formula  space group  system  expt.  method  K_0 [GPa]
trigonal CdZnS2  P3m1, no. 156  in the CdZnSe2 lattice  -  Stillinger-Weber (force field)  52
tetragonal MnMoB2  I-4m2, no. 119  -  -  MACE-MPA-0 (machine-learned potential)  280
rhombohedral Cs2CdS2O6  R-3m, no. 166  -  -  SevenNet-0+D3(BJ) (machine-learned potential)  31
monoclinic In7AlN8  Pm, no. 6  -  -  PET-OMAD-S (machine-learned potential)  138
Cs2AgCuO2  C2/m  -  -  MACE-MPA-0 (machine-learned potential)  18
tetragonal RhCoAl2  P4/mmm, no. 123  -  -  MACE-MPA-0 (machine-learned potential)  196
Pb2SnSSe2  Immm  -  -  DFT (PBEsol)  56
diamond cubic Si  -  -  bulk modulus 99 GPa (experimental reference value)  CHGNet 0.3.0 (machine-learned potential)  70